Simulation summary

O vacancy with 2 N in place of 2 O beside it near the interface of amorphous Al2O3 on β-Ga2O3(-201), in the amorphous Al₂O₃, 1.1 Å away from interface 1
functional: TASK
remark: one site in one model; a metastable level in HSE06; the same calculation in HSE06 missed its lab check
(-1/-2) charge-state transition level above the valence-band edge of β-Ga₂O₃: 4.21 eV